Calculated properties

SrIr2O6 [P-31m], Fe substituting for Ir, 1 in 6
functional: LDA
electronic DOS in a window of about ±0.4 eV centered on the Fermi energy: 0.662 states/eV per atom
spin polarization near the Fermi level: 5.46 %
net spin magnetic moment per cell: 4.13 μ_B
largest on-site spin moment: 1.904 μ_B

ordered Ba0.5Sr0.5(001) slab [I4_1/amd, #141], 9.6 Å thick film
functional: r²SCAN
mean nearest-neighbour distance: 4.239 Å
distance between the top and bottom atomic planes of the slab: 7.474 Å
minimum nearest-neighbour distance: 4.157 Å

Co1 Si1 V1(11-20) slab [P6_3mc, #186], 7.7 Å thick film
functional: r²SCAN
electronic DOS in a window of about ±0.2 eV centered on the Fermi energy: 0.950 states/eV per atom

Bi3 S2 Sb1 Te4 [P1, #1], neutral H in an interstitial position (H_i), 30-atom cell, chemical potentials of the pure elements
functional: PET-OMat-S+D3(BJ) (machine-learned potential)
formation energy: 0.52 eV

Rh2 Sn1 Y5 [Fmmm, #69], neutral Y-site vacancy (V_Y) (site 2 of 3), 32-site supercell
functional: HSE06
electronic DOS in a window of about ±0.4 eV centered on the Fermi energy: 0.708 states/eV per atom

Ca1 Cl6 Li2 Mg1 [R3, #146], Sc substituting for Ca (Sc_Ca), 1-in-4 replacement
functional: LDA
remark: doubtful: it includes the strain energy of another functional's geometry
substitutional energy: 2.11 eV

Ca2 F8 Rh1(100) slab [C2/m, #12], 9.0 Å thick film
functional: LDA
WF: 5.77 eV

chalcopyrite AgInS2, Ir substituting for In (Ir_In), 1-in-8 replacement
functional: r²SCAN
substitutional energy: 3.32 eV